Calculated properties

Ge2K2O3 in R-3m, no. 166, carriers: both | full matrix elements in PBEsol, on HSE06's bands | electron mobility calculated with full electron–phonon matrix elements 69 cm² V⁻¹ s⁻¹ | mobility of holes computed using the full matrix elements 140 cm² V⁻¹ s⁻¹